Formula & Space group & Case & Theory & Total magnetic moment per atom [Bohr magnetons per atom] \\
\hline
L12 Fe3Ni & Pm-3m & +1% uniaxial strain along [001] & WC & 1.44 \\